hexagonal Sc₂N(112̄0) surface [P6₃mc], thickness t = 9.6 Å by optPBE-vdW (remark: doubtful: it includes the strain energy of another functional's geometry) → surface energy 1.71 J/m²
tetragonal ZrRhAg₂(100) surface [I4/mmm], thickness t = 7.6 Å by DFT-PBEsol → surface energy 1.89 J/m²
InCrO3 [R-3], (0001) surface, 9.4 Å film by DFT-HSE06 → surface energy 1.13 J/m²
monoclinic Co₂Ge₃(010) surface [C2/c], thickness t = 7.4 Å by DFT-PBEsol → surface energy 1.10 J/m²
monoclinic Cs₂SrZn₂S₄(010) surface [C2/m], thickness t = 4.1 Å by r2SCAN+D3(BJ)-ATM → surface energy 0.54 J/m²
cubic Mn₃Rh(111) surface [Pm3̄m], thickness t = 8.2 Å by DFT-PBEsol → surface energy 2.60 J/m²
SmOF [R-3m], (0001) surface, 6.4 Å film by r2SCAN+SOC (remark: doubtful: it includes the strain energy of another functional's geometry) → surface energy 1.21 J/m²
hexagonal ScZrIn(101̄0) surface [P6₃/mmc], thickness t = 8.6 Å by DFT-HSE06 (remark: doubtful: it includes the strain energy of another functional's geometry) → surface energy 1.43 J/m²
tetragonal Ca₈Y(001) surface [I4/mmm], thickness t = 10.9 Å by DFT-r2SCAN → surface energy 0.53 J/m²
tetragonal Ta₄Mo(100) surface [I4/m], thickness t = 7.3 Å by DFT-HSE06 (remark: doubtful: it includes the strain energy of another functional's geometry) → surface energy 3.18 J/m²
Y2Pd6B [R-3m], (10-11) surface, 9.7 Å film by DFT (LDA) → surface energy 1.49 J/m²
tetragonal ZrCoSi(100) surface [P4/nmm], thickness t = 13.0 Å by r2SCAN+rVV10 → surface energy 2.68 J/m²
hexagonal La₂Zn₃Al₆(101̄0) surface [P6̄2m], thickness t = 6.7 Å by DFT-r2SCAN → surface energy 1.27 J/m²
trigonal CeTi₂O₆(112̄0) surface [P3̄1m], thickness t = 5.1 Å by DFT-HSE06 → surface energy 0.87 J/m²
hexagonal ZrCu₃(0001) surface [P6₃/mmc], thickness t = 6.3 Å by HISS (remark: doubtful: it includes the strain energy of another functional's geometry) → surface energy 1.82 J/m²
tetragonal CrMn₂Si(110) surface [P4/mmm], thickness t = 3.9 Å by DFT-PBEsol (remark: doubtful) → surface energy 2.39 J/m²
tetragonal Sc₂InAlN₄(110) surface [P4/mmm], thickness t = 11.1 Å by r2SCAN+D3(BJ)-ATM → surface energy 1.21 J/m²
tetragonal HfTi₂Ga₂(100) surface [P4/mbm], thickness t = 7.2 Å by DFT-PBEsol → surface energy 2.25 J/m²
PbB2Se4 [I422], (100) surface, 14.8 Å film by r2SCAN+rVV10 → surface energy 0.38 J/m²
tetragonal Ni₂AuIn₂(100) surface [P4/mbm], thickness t = 6.9 Å by r2SCAN+rVV10 → surface energy 1.72 J/m²
rhombohedral Pb₂O₃(112̄0) surface [R3̄], thickness t = 5.8 Å by DFT-r2SCAN → surface energy 0.63 J/m²
monoclinic SnSi₈C(010) surface [Cm], thickness t = 3.7 Å by DFT-r2SCAN → surface energy 1.01 J/m²
orthorhombic TiV₂C₂(010) surface [Immm], thickness t = 4.0 Å by DFT-PBEsol → surface energy 2.59 J/m²
rhombohedral LaAuO(112̄0) surface [R3̄m], thickness t = 10.1 Å by MACE-MPA-0 (machine-learned potential) → surface energy 0.68 J/m²
orthorhombic CsMnO₄(001) surface, thickness t = 7.9 Å by DFT-PBEsol → surface energy 0.09 J/m²
orthorhombic Ga₂BN₃(100) surface [Imm2], thickness t = 8.8 Å by DFT-HSE06 (remark: doubtful: it includes the strain energy of another functional's geometry) → surface energy 1.44 J/m²
orthorhombic YbMgGe(100) surface [Pnma], thickness t = 14.4 Å by DFT-PBEsol → surface energy 1.05 J/m²
HgZnS2 [Pna21], (100) surface, 10.2 Å film by TM (remark: doubtful: it includes the strain energy of another functional's geometry) → surface energy 0.34 J/m²
tetragonal YCuSb₂(100) surface [P4/nmm], thickness t = 10.6 Å by DFT-PBEsol → surface energy 0.93 J/m²
tetragonal Cs₂VF₄(100) surface [I4/mmm], thickness t = 8.5 Å by DFT-r2SCAN (remark: not the ground state) → surface energy 0.42 J/m²
cubic HfZrMoIr(110) surface [F4̄3m], thickness t = 6.9 Å by DFT (LDA) (remark: doubtful: it includes the strain energy of another functional's geometry) → surface energy 2.80 J/m²
orthorhombic TaIr₅(010) surface [Cmmm], thickness t = 5.8 Å by WC (remark: doubtful: it includes the strain energy of another functional's geometry) → surface energy 2.92 J/m²